DFT-PBEsol gives monoclinic Cd4 Mg1 Se5 (No. 8) a formation energy of -0.7 eV per atom.
r2SCAN+D3(BJ) gives monoclinic Ca5 O6 Zn1 (No. 12) a formation energy of -3.0 eV per atom.
LAK gives monoclinic Al2 In3 Te6 Y1 (No. 12) (remark: doubtful: it includes the strain energy of another functional's geometry) a formation energy of -0.5 eV per atom.
DFT-HSE06 gives monoclinic F2 O4 Pb2 Se1 (No. 15) a formation energy of -1.4 eV per atom.
DFT (LDA) predicts that monoclinic In5 O9 Y1 (No. 8) (remark: doubtful: it includes the strain energy of another functional's geometry) has a formation energy of -2.2 eV per atom.
r2SCAN+D3(BJ)-ATM gives triclinic Br1 Cl1 I2 Zr2 (No. 1) a formation energy of -1.5 eV per atom.
DFT-PBEsol predicts that Nb2WTiC4 (R3m) has a formation energy of -0.6 eV per atom.
DFT-PBEsol predicts that hexagonal Al3 Nb2 Rh1 (No. 194) has a formation energy of -0.6 eV per atom.